{"formula": "orthorhombic As2S3", "sg": "Pnma", "xc": "HSE06+D3", "formation energy from the elements [eV atom⁻¹]": -0.1, "expt.": "As2S3 (orpiment, P21/c): formation enthalpy = -91.6 kJ/mol, or -0.19 eV/atom (298.15 K)"}
{"formula": "monoclinic Ca3Fe7Si6O24", "sg": "C2", "xc": "r²SCAN+U", "frequency of the lowest Γ-point optical mode [cm^-1]": 53}
{"formula": "tetragonal Sr2CdH4F2", "sg": "I4/mmm", "xc": "r²SCAN, averaged at 300 K, over all directions", "mean hole effective mass mh* [m0]": 0.69}
{"formula": "orthorhombic CaBi2", "sg": "Cmcm", "xc": "r²SCAN, intrinsic part, bands filled at 300 K", "r²SCAN intrinsic SHC for a spin current polarized along its flow direction [ħ/e S/cm]": 311, "r2SCAN SHC [ħ/e S/cm]": 395}
{"formula": "monoclinic Se2S", "sg": "P21/c", "xc": "r2SCAN", "theoretical density [g/cc]": 3.60, "E_compound − E_competing phases [meV atom⁻¹]": 42, "cohesive energy Ec [eV atom⁻¹]": 2.63}
{"formula": "orthorhombic LiCrO2", "sg": "Pnma", "case": "temperature: 300, grain: 20", "xc": "r2SCAN", "remark": "without scattering by spins", "maximum directional lattice thermal conductivity at 300 K from the Boltzmann transport equation with r2SCAN [W m-1 K-1]": 19.67, "isotropic average of the lattice thermal conductivity tensor at 300 K without isotopic disorder (phonon Boltzmann equation, r2SCAN meta-GGA) [W m-1 K-1]": 14.82, "BTE-calculated LTC along the a axis at 300 K using r2SCAN [W m-1 K-1]": 12.30, "lattice thermal cond. κ_latt ∥ b (T = 300 K, r2SCAN, Boltzmann eq.) [W m-1 K-1]": 19.67, "lattice thermal conductivity along the c axis at 300 K (BTE, r2SCAN) [W m-1 K-1]": 11.80}
{"formula": "orthorhombic SrWON2", "sg": "Pna21", "xc": "r²SCANh", "static εr": 29}
{"formula": "tetragonal Hg2SeS", "sg": "I-42d", "xc": "r2SCAN", "theoretical density [g/cc]": 7.64, "E_compound − E_competing phases [meV atom⁻¹]": 13, "density of states at the Fermi level [per eV per atom]": 0.01}
{"formula": "rhombohedral Bi2Se2S", "sg": "R-3m", "case": "carriers: holes, per-atom: 0.1", "xc": "r2SCAN", "SC transition temperature (r2SCAN, hole-doped, 0.1 h⁺/atom) [K]": 1.9, "anisotropic Tc at a doping of 0.1 holes per atom (r2SCAN) [K]": 2.1, "λ (r2SCAN, 0.1 holes/atom)": 0.56, "r2SCAN logarithmically averaged phonon energy ħω_log at a doping of 0.1 holes per atom [meV]": 10.5}
{"formula": "Ca2PdH4", "sg": "Pnma", "xc": "r²SCAN with the gap of HSE06, with independent particles", "extinction coefficient k of the film at 193 nm": 1.07, "refractive index n of the film at 193 nm": 1.60}
{"formula": "cubic NaLi11P4", "sg": "Pm-3m", "xc": "r²SCAN+rVV10, quasi-harmonic to first order", "average linear CTE at 300 K (r2SCAN) [×10⁻⁶ K⁻¹]": 38.9, "r2SCAN-calculated mean Grüneisen constant at 300 K": 1.96, "constant-volume thermal pressure coefficient at 300 K from the r2SCAN functional [MPa/K]": 4.99}
{"formula": "hexagonal Na2As", "sg": "P-62m", "xc": "r²SCAN, for the best-conducting or the mean polarisation", "lowest plasmon energy (best-conducting or mean polarization) [eV]": 3.13}
{"formula": "Ag2ZnO2", "sg": "C2/c", "xc": "r2SCAN", "net magnetization [μ_B/atom]": 0.0}
{"formula": "hexagonal HfBr2", "sg": "P63/mmc", "xc": "HSE06+D3", "computed Eg [eV]": 1.1}
{"formula": "orthorhombic CsPrCoS3(131) slab", "sg": "Cmcm", "xc": "r²SCAN+rVV10", "remark": "perhaps lowered by a distortion", "surface energy σ [J m⁻²]": 0.6}
{"formula": "Ta4Nb2C5", "sg": "C2/m", "xc": "r2SCAN", "incompressibility [GPa]": 272}